r2SCAN, from the Fermi surface gives intermetallic Fe₅Co₆Al (space group Immm) an average plasma frequency of 5.93 eV.
DFT-r2SCAN predicts that Ba₄PtTi₃O₁₂ (barium platinum titanium oxide) (space group R3̄m) has a G of 64 GPa and a Young's modulus of 165 GPa.
DFT-r2SCAN predicts that intermetallic Na₂Pd₃Tl (space group R3̄m) has a B0 of 75 GPa.
RPBE gives Zr₄GaN₂ (zirconium gallium nitride) (space group Cmcm) (compare: mixture) a RPBE equilibrium volume of 16.05 Å3/atom and a RPBE enthalpy of formation ΔHf at 0 K of -1.119 eV/atom.